Calculated properties

At the r2SCAN+rVV10 level, Cs5Ga3Se7 in C2/m shows an average atomic basin volume of cesium from Bader analysis of 39.5 Å3, an average atomic basin volume of gallium from Bader analysis of 14.4 Å3 and an average atomic basin volume of selenium from Bader analysis of 40.8 Å3.
At the r2SCAN level, Ti₅As₃ in #62 shows an average atomic basin volume of titanium from Bader analysis of 11.6 Å3 and an average atomic basin volume of arsenic from Bader analysis of 23.3 Å3.